First-principles data

4H-carborundum, O_{i}-P_{Si}, 4H polytype, charge 0, spin 1/2, on the hexagonal site of Si, about Cs symmetry, nucleus: C with 1 P at 1.81 Å and 3 Si at 1.90 Å, 1.81 Å from the atom with the most spin, mean of 2 alike / PBEsol on HSE06 geometries (remark: this charge is never the stable one) / isotropic ¹³C hyperfine coupling constant 50.7 MHz / ¹³C anisotropic hyperfine parameter b (A∥ = a + 2b) 2.97 MHz / Voronoi atomic spin population ρ 0.051 electrons